Computed values

According to r2SCAN+D3(BJ), a sheet of Sb2Se2Te (R3m) (2 layers thick) (remark: doubtful) has an IP of 5.5 eV.